First-principles data

[r2SCAN with HSE06 band edges] MgZn7O8 in No. 156, O vacancy defect, site 1b at 1/3 2/3 0.88 (remark: further charges may be stable): no-phonon line energy for electron trapping by the defect in charge state +1 = 1.44 eV, d_FC (electron capture, initial charge state +1) = 1.06 eV, mean phonon energy of the q → q − 1 electron-capture transition with q = +1 = 24 meV, lower bound to the Huang-Rhys S factor for electron capture at a centre in charge state +1 = 43.7, classical electron capture barrier for charge state +1 = 0.03 eV